Within r²SCAN, a freestanding NW (wire axis ∥ [0001], D = 1.19 nm) of Ni2Al3 (space group P-3m1, #164) (periodic Al24Ni16 cell of 40 atoms, current parallel to the wire at 300 K, weighted by atomic-sphere projections) is found to have a share of the ballistic conductance (on the undercoordinated atoms) of 67.0 %.

An O atom (bonded to 4 In; 3.34 Å from the defect) at an O vacancy holding one H (charge -1; as H on metal; the missing O was bonded to 1 In, 1 Ga and 1 Zn; nearest metals Zn at 1.5 Å, Ga at 1.8 Å, In at 2.0 Å, Ga at 2.7 Å and Zn at 3.5 Å) in amorphous InGaZnO_x (In/Ga/Zn molar ratio 2/1/1) was studied in HSE06 on r²SCAN geometries (remark: such values missed their lab check; a learned potential made the glass; the structure isn't a minimum in HSE06; it may ionize in a larger cell; metals trap two of the electrons, and in HSE06 such forms are almost never as stable as charge +1), where its quadrupole coupling C_Q of ¹⁷O equals -1.08 MHz.

Within harmonic transition-state theory on rev-vdW-DF2, the splitting of Ta(CH3)3Cl2* into Ta(CH3)2Cl2* and CH3* on the silicon-terminated (10-12) face of TaSi2 already carrying 6.5 adsorbed iodine atoms per square nanometer (cell cross-section 1.53 nm^2) (remark: this method missed its lab check on clean surfaces' barriers; the surface itself rearranges; the layer rearranges into a higher form than its reference, and a lower one may exist; the search may have missed a lower arrangement of the layer; only an estimate, as no saddle converged; may be too fast, as any rise to the separated fragments isn't counted) is found to have a log10 of the reaction probability per collision from the gas (300 °C, if the layer doesn't block it) of -18.9.

Within r²SCAN ΔSCF, aluminum at the boron position next to a boron-on-nitrogen antisite in h-BN (at the measured lattice, charge +2, atom: Al with 3 N at 2.00 to 2.24 Å and 4 B at 2.11 to 2.53 Å, part of the defect) (remark: such values missed their lab check, which had only other elements) is found to have a core-level Al 2p binding-energy shift (relative to Al on B's site at charge 0) of 3.23 eV, an initial-state part of the Al 2p shift (relative to Al on B's site at charge 0) of 3.80 eV and a final-state (screening) part of the Al 2p shift (relative to Al on B's site at charge 0) of -0.57 eV.

Within r²SCAN with HSE06 band edges, a titanium interstitial in InAl3P4 (space group P-43m, #215) (ordered alloy) (remark: a lower state may be missing; less sure for a partly filled d or f shell; a charge may not be stable; the host's gap may be too narrow) is found to have a transition level above valence band (+1/-1) of 2.36 eV and a transition level below conduction band (+1/-1) of 0.05 eV.

Within optB88-vdW//rev-vdW-DF2, the reaction HfHCp(NH)* → HfH(NH)* + (Cp)* on Hf/N-terminated HfN(100) (remark: this method puts whole depositions too far uphill) is found to have a reaction energy (each species adsorbed separately) of 0.90 eV.

Within TASK on r²SCAN geometries, MgZnO2 (Pmc2₁) containing 6.6×10²⁰ cm⁻³ Al dopants on Mg sites (Al occupancy of 3.12% of the Mg sites) (periodically doped ordered alloy, neutral impurities, r2SCAN cell parameters from before doping, excluding SOC) (remark: not checked against measurements) is found to have a shift of the valence band edge on doping (aligned at the host's cores) of -0.014 eV, a spectral weight kept by the valence band edge of 95 %, a share of the valence band edge on Al of 0.0 %, a shift of the conduction band edge on doping (aligned at the host's cores) of -0.096 eV, a spectral weight kept by the conduction band edge of 99 % and a share of the conduction band edge on Al of 0.6 %.

Within ωB97M-V//r²SCAN+rVV10, the reaction O-H* + InMe3 → O-InMe2* + CH4 (first ligand exchange) on hydroxylated monoclinic ZrO2(-111) with 2.3 singly coordinated (terminal) OH, 2.3 bridging OH and 2.3 H2O per nm² (periodic surface cell, 1.33 nm²) (remark: r2SCAN+rVV10 missed its lab check on barriers) is found to have a transition-state energy (relative to the separated reactants) of -0.35 eV and a reverse barrier (from the adsorbed products) of 2.09 eV.

A surface Ga atom (bonded to 5 O; 1.7 Å below the adsorbate-free surface's top heavy atom) beside reacted AlCl3 (split into AlCl2 (on Ga and O) and Cl (on Ga)) on bare (010) face of beta-Ga2O3 (surface coverage 0.73 nm⁻²) was studied in HSE06 ΔSCF on r²SCAN+rVV10 geometries (remark: its lab check passed, but had no case like this; the surface is metastable, as it has a lower form; other products may be lower), where its core-level Ga 2p3/2 binding-energy shift (relative to the substrate's own line) equals 0.60 eV.

Within r²SCAN+rVV10//rev-vdW-DF2, MoO2Cl2* + SiI3* → MoO2Cl* + SiClI3* on Mo/Si-terminated t-MoSi2(110) (remark: this method puts whole depositions too far uphill) is found to have a reaction energy (each species adsorbed separately) of 0.67 eV.

chlorine-doped γ-InSe, R3m, with Cl substituting for 2% of the Se atoms (3.4×10²⁰ /cm³) (bulk layered crystal, periodic array of neutral dopants, site beside 3 In (in its layer's upper half, along z), at the undoped r2SCAN+rVV10 lattice) was studied in r²SCAN on r²SCAN+rVV10 geometries (remark: not checked against measurements), where its change from spin-orbit coupling in the Fermi level's depth in the band (undoped host with as many electrons in rigid bands) equals -0.003 eV.

An O atom (bonded to 2 In and 2 Zn; 3.25 Å from the defect) at interstitial H (charge -1; as H on metal; nearest metals Zn at 1.7 Å, In at 1.9 Å, Zn at 2.7 Å, Zn at 2.8 Å and Zn at 3.0 Å) in amorphous InZnO_x (In/Zn = 1/5) was studied in LAK on r²SCAN geometries (remark: such values missed their lab check; a learned potential made the glass; usually not the lowest form at this charge; includes a lasting rearrangement of the glass), where its quadrupole coupling C_Q of ¹⁷O equals 2.66 MHz.

Within rev-vdW-DF2, an ordered monolayer of the thiol C11H24S (R-SH → RS* + H*, R = undecyl, H* on a surface anion) on pristine (10-10) face of AlN (areal density 2.59 nm⁻², 2-molecule supercell) is found to have a number of gauche bonds in the tails of 2 per cell, a mean number of bonds to the surface of 2 per molecule and a mean bond length from the molecule's S to the surface's Al of 2.48 Å.

OH* on Mo(321) with C5H5 preadsorbed at 2.4 nm⁻² (cell cross-section 1.67 nm^2) was studied in rev-vdW-DF2 (remark: the layer rearranges into a lower form than its reference), where its net Bader charge on the adsorbate equals -0.63 e, its work function change on adsorption equals 0.02 eV and its highest harmonic wavenumber of the adsorbate equals 3595 cm-1.

Within r²SCAN ΔSCF on r²SCAN+rVV10 geometries, an F atom (in F5W; bonded to W; accepting 2 H bonds from O; one of 4 alike) of the adsorbed product of the step O-H* + WF6 → O-WF5* + HF on amorphous Al2O3 with 7.2 OH groups/nm² (surface coverage 0.90 nm⁻²) (remark: its lab check passed, but had no case like this; one small patch, and a learned potential made the glass; the surface is metastable, as it has a lower form; the product may have lower forms) is found to have a core-level F 1s binding energy (from the vacuum level of the adsorbate-free surface, calibrated to one measured line) of 690.97 eV.

Within rev-vdW-DF2, the band of the antisymmetric C-H stretch of CH3 bonded to Al (6 modes per cell) at the reacting site after the step O-SiMe3* + [AlMe2(OiPr)]2 → O-Al2Me3(OiPr)2* + SiMe4 (earlier: SiMe3(NMe2) binds at O-H and loses NMe2 as HNMe2) on α-cristobalite SiO2(101) with 4.9 single silanols per nm² (1.6 nm² cell) (remark: not checked against measurements; the product may have lower forms) is found to have an infrared intensity (per cell, field normal to the surface) of 10 km/mol.

Within rev-vdW-DF2, Ir(EtCp)(CO)2 adsorbed on Ir(111) precovered with 7.4 O per nm² (1.61 nm² cell) is found to have a shortest bond from adsorbate Ir to surface Ir of 2.56 Å, a shortest bond from adsorbate C to surface Ir of 2.04 Å, a longest C-C bond length within the adsorbate of 1.53 Å, a longest Ir-C bond length within the adsorbate of 2.19 Å and a longest C-O bond length within the adsorbate of 1.18 Å.

A hydrogen interstitial in BiSbTe3 (space group P2/m, #10) (ordered alloy) was studied in r²SCAN+rVV10 with HSE06 band edges (remark: an unsure finite-size correction; a charge may not be stable; a lower state may be missing; spin-orbit coupling matters here, and is left out; this method missed its lab check), where its transition level above valence band (+1/-1) equals 0.52 eV and its transition level below conduction band (+1/-1) equals 0.08 eV.

Within ωB97M-V//r²SCAN+rVV10, the reaction Zn(dmae)* + F* → Zn vacancy + ZnF(dmae)(g) (dmae = 2-dimethylaminoethoxide) at a top Zn atom (originally bonded to 5 F) on (110)-oriented ZnF2 surface (1.65 nm^2 surface supercell) (remark: not checked against measurements) is found to have a desorption energy of the etch product of 4.78 eV.

The (100) face of ZrSi2 (space group Cmcm, #63) (C49 structure, axes c < a < b, 16.6 Å slab relaxed in the 1×1 cell, cut through an atomic plane whose atoms are split between the two faces, 1 Zr + 1 Si per cell outermost on one face and 1 Zr + 3 Si per cell on the other, face with 1 Zr + 3 Si per cell outermost, Si atom 0.99 Å below the outermost atom) was studied in r²SCAN (remark: r2SCAN probably overstates the clean faces' magnetism), where its outward displacement from the bulk site equals 1.13 Å, its lateral displacement from the bulk site equals 2.22 Å, its Bader charge equals -0.12 e, its shortest Si-Si distance equals 2.399 Å and its atomic magnetic moment equals 0.00 μB.

An In atom (bonded to 6 O; to 5 O without the defect; 3.80 Å from the defect) at an O vacancy (charge 0; the missing O was bonded to 4 In; nearest metals In at 1.4 Å, In at 2.0 Å, In at 2.4 Å, In at 2.5 Å and Zn at 3.3 Å) in amorphous InZnO_x (In/Zn = 1/1) was studied in HSE06 on r²SCAN geometries (remark: such values missed their lab check, which had only other elements; a learned potential made the glass; the sign means little, as η is near 1), where its quadrupole coupling C_Q of ¹¹⁵In equals 183 MHz.

Within PBEsol ΔSCF on r²SCAN+rVV10 geometries, a C atom (in C4H9O; bonded to 3 H and C; one of 3 alike) of the adsorbed product of the step OH* + tBuOH → OtBu* + H2O on hydroxyl-covered wurtzite-type ZnO(0001) bearing 5.6 bridge-bonded OH groups per square nanometer (surface coverage 0.92 nm⁻²) (remark: not checked against measurements; the slab has an unscreened polarization field; the product may have lower forms) is found to have a core-level C 1s binding-energy shift (relative to C bonded to 3 H and C in gaseous tBuOH) of -2.13 eV.

Within HSE, P on Ge's site with added H near the interface of GeO2 on Ge(001) (3.6 Å into the Ge from interface 1) (remark: one site in one model; one charge is only metastable; the passivant doesn't stay bonded at the defect; this method missed its lab check) is found to have a transition level above valence band of Ge (0/-1) of 1.06 eV, a transition level above valence band of Ge (0/-2) of 0.89 eV and a transition level above valence band of Ge (-1/-2) of 0.71 eV.

Pbca-type antipolar ZrO2 with a cation-site Al fraction of 12.5% and a compensating O-site vacancy fraction of 3.12%, dopants filled successively into adjacent cation planes normal to the polar-phase c axis (Zr28Al4O62 supercell, cell shape and volume relaxed to zero stress) was studied in r²SCAN (remark: not checked against measurements), where its shortest edge of the pseudocubic cell equals 5.016 Å, its middle edge of the pseudocubic cell equals 5.050 Å and its longest edge of the pseudocubic cell equals 5.225 Å.